Simulation summary

According to PBE0-D3(BJ)/SMD//B3LYP-D4 with no outer waters and a literature proton hydration energy, the equilibrium [Cd(C<sub>2</sub>H<sub>7</sub>NO)(H<sub>2</sub>O)<sub>4</sub>]²⁺ + H<sub>2</sub>O ⇌ [Cd(C<sub>2</sub>H<sub>7</sub>NO)(OH)(H<sub>2</sub>O)<sub>4</sub>]⁺ + H⁺ in aqueous solution (ligand, in any protonation state: ethanolamine) (remark: the same calculation in ωB97M-V/SMD missed its lab check; the method's mean absolute error on like measurements is 4.1 log units) has a pKa (25 °C) of 12.7. At the ωB97M-V/C-PCM//B3LYP-D4 with no outer waters and a literature proton hydration energy level, the aqueous equilibrium [Ta(HPO4)(OH)4(H2O)]⁻ ⇌ [TaO(HPO4)(OH)3(H2O)]²⁻ + H⁺ (ligand, in any protonation state: phosphate) (remark: the same calculation in ωB97M-V/SMD missed its lab check) shows a pKa (25 °C) of 7.2. At the LC-ωPBE-D3(BJ)/SMD//B3LYP-D4 with no outer waters and a literature proton hydration energy level, the reaction [As(C<sub>2</sub>O<sub>4</sub>)(OH)] + H<sub>2</sub>O ⇌ [As(C<sub>2</sub>O<sub>4</sub>)(OH)<sub>2</sub>]⁻ + H⁺ in aqueous solution (ligand, in any protonation state: oxalate) (remark: the same calculation in ωB97M-V/SMD missed its lab check; the method's mean absolute error on like measurements is 4.1 log units) shows a pKa (25 °C) of 4.4. According to ωB97M-V/SMD//B3LYP-D4 with 12 explicit outer waters, the aqueous equilibrium [Sr(HSO4)(H2O)7]⁺ ⇌ [Sr(SO4)(H2O)7] + H⁺ (ligand, in any protonation state: sulfate) (remark: this method missed its lab check; the method's mean absolute error on like measurements is 1.6 log units) has a pKa (25 °C) of 0.6 and a Δ<sub>r</sub>G° at 25 °C of 3.5 kJ/mol.